AgIn2NiBiSb (C2), at 4 GPa | PBEsol | electronic density of states near the Fermi level (within about 0.2 eV): 0.454 states/eV per atom
Au₃Ag₂ (#12) | LDA | electronic density of states near the Fermi level (within about 0.2 eV): 0.258 states/eV per atom
Ir₂PtNiAl₂ (#99), keeping the Co₂PtNiAl₂ lattice | LAK | electronic density of states near the Fermi level (within about 0.2 eV): 0.594 states/eV per atom
VSnS₂Se₂ (#164), (0001) in-plane biaxial strain of +1% | LDA | electronic density of states near the Fermi level (within about 0.2 eV): 0.384 states/eV per atom | spin polarization P close to the Fermi level: 71.34 % | maximum site-projected spin moment: 1.134 μ_B
D019 Fe₃Sn (#194), (0001) in-plane biaxial strain of -1.2% | r2SCAN | electronic density of states near the Fermi level (within about 0.2 eV): 0.522 states/eV per atom | spin polarization P close to the Fermi level: -30.58 % | maximum site-projected spin moment: 2.775 μ_B | strain energy: 3.209 meV per atom | average in-plane stress (σxx + σyy)/2 (tensile > 0): -3.161 GPa [observed: unstrained Fe3Sn (D0_19, P63/mmc): ordered moment 2.27 μB (for Fe, 77 K)]
Cu2SnSb (R3m), on the lattice of Au2SnSb | LDA (remark: doubtful: a control may not isolate what it is meant to, or may not be quite as described) | electronic density of states near the Fermi level (within about 0.2 eV): 0.484 states/eV per atom | average band velocity magnitude at EF: 6.579 10⁵ m/s
Hf3C2N (P-3m1) | r²SCAN+SOC | electronic density of states near the Fermi level (within about 0.2 eV): 0.148 states/eV per atom
TaRh₂B₄ (#71), uniaxial [001] strain of -1.5% | r2SCAN | electronic density of states near the Fermi level (within about 0.2 eV): 0.208 states/eV per atom | strain energy: 3.173 meV per atom | uniaxial stress (tension positive): -7.282 GPa
Hf₂MoAu (#123) | r²SCAN+SOC | electronic density of states near the Fermi level (within about 0.2 eV): 0.740 states/eV per atom | average band velocity magnitude at EF: 4.078 10⁵ m/s
RuIr₇ (#225) | r2SCAN | electronic density of states near the Fermi level (within about 0.2 eV): 0.828 states/eV per atom
CoPtAl₅ (#8) | LDA | electronic density of states near the Fermi level (within about 0.2 eV): 0.413 states/eV per atom
CoPdAs (F-43m) | r²SCAN+rVV10 (remark: doubtful: a missing or small moment may come from starting with too little spin, or none) | electronic density of states near the Fermi level (within about 0.2 eV): 0.778 states/eV per atom | average band velocity magnitude at EF: 3.123 10⁵ m/s
ordered Si₀.₅Sn₀.₅ (#166), +1% uniaxial deformation along [0001], cell otherwise fixed | OFR2 | electronic density of states near the Fermi level (within about 0.2 eV): 0.214 states/eV per atom | average band velocity magnitude at EF: 4.529 10⁵ m/s | strain energy: 0.757 meV per atom | uniaxial stress (tension positive): 1.268 GPa
InSnSb (#156), uniaxial [0001] strain of -1.5% | OFR2 | electronic density of states near the Fermi level (within about 0.2 eV): 0.399 states/eV per atom | strain energy: 0.087 meV per atom | uniaxial stress (tension positive): -0.659 GPa
Mn₆InGaC₂ (#225), uniaxial [001] strain of +2% | AM05 | electronic density of states near the Fermi level (within about 0.2 eV): 1.035 states/eV per atom | spin polarization P close to the Fermi level: -11.96 % | maximum site-projected spin moment: 2.876 μ_B
AlLaSn (#194) | r2SCAN (remark: doubtful) | electronic density of states near the Fermi level (within about 0.2 eV): 0.236 states/eV per atom
YGe₃ (#63) | optB86b-vdW | electronic density of states near the Fermi level (within about 0.2 eV): 0.313 states/eV per atom
PtAg (#164), keeping the AuAg lattice | PBEsol | electronic density of states near the Fermi level (within about 0.2 eV): 0.872 states/eV per atom | average band velocity magnitude at EF: 4.244 10⁵ m/s | ħω_p (directional average): 6.033 eV | ωp (basal plane): 6.552 eV | c-axis Drude plasma frequency: 4.829 eV | ρ × λ (directional average): 8.833 10⁻¹⁶ Ω m²
CaNbB₄ (#191) | WC | electronic density of states near the Fermi level (within about 0.2 eV): 0.321 states/eV per atom
Fe2Pd4CuPt (Cmmm) | PBEsol | electronic density of states near the Fermi level (within about 0.2 eV): 0.685 states/eV per atom | spin polarization P close to the Fermi level: -35.74 % | maximum site-projected spin moment: 3.238 μ_B
η-AuSn4 (Ccce), +1.6% biaxial strain in the (010) plane | HISS+SOC | electronic density of states near the Fermi level (within about 0.2 eV): 0.381 states/eV per atom | strain energy: 3.623 meV per atom | average in-plane stress (σxx + σyy)/2 (tensile > 0): 1.427 GPa
RuRhCdSn (#216) | SOGGA11 | electronic density of states near the Fermi level (within about 0.2 eV): 0.375 states/eV per atom | average band velocity magnitude at EF: 6.301 10⁵ m/s | G_Hill: 65.34 GPa | E_Hill: 171.4 GPa | elastic stiffness constant C11: 224.7 GPa | elastic stiffness constant C12: 115.0 GPa
Ni₆SnSb (#187) | PBEsol+SOC | electronic density of states near the Fermi level (within about 0.2 eV): 0.659 states/eV per atom
CaYCdAg (F-43m) | TPSS | electronic density of states near the Fermi level (within about 0.2 eV): 0.738 states/eV per atom | average band velocity magnitude at EF: 4.690 10⁵ m/s